We ran PBEsol on MgSeO3 (Pnma) and found that its theoretical direct gap Eg,dir is 4.248 eV. When CoNi4Al3 (Cmmm, #65) is calculated with SOGGA11, the electronic density of states near the Fermi level (within about 0.4 eV) is 0.721 states/eV per atom.